DFT results

r2SCAN+rVV10 with HSE06 band edges run on AlPS4 (P-42c), S vacancy, in the growth that favours it most finished: defect formation energy at mid-gap = 1.69 eV
r2SCAN+rVV10 with HSE06 band edges run on zinc blende InSb (F-43m, #216), Sn_{Sb}, in the growth limit that most favours this defect finished: defect formation energy at mid-gap = 0.46 eV
r2SCAN+rVV10 with HSE06 band edges run on orthorhombic ordered Cd0.5Zn0.5Se (Pmn21, #31), Cd_{Zn}, in the growth limit that most favours this defect finished: defect formation energy at mid-gap = 0.01 eV
r2SCAN+rVV10 with HSE06 band edges run on monoclinic TeOF2 (P21, #4), O_{i}, in the growth limit that most favours this defect (remark: further charges may be stable) finished: defect formation energy at mid-gap = 1.59 eV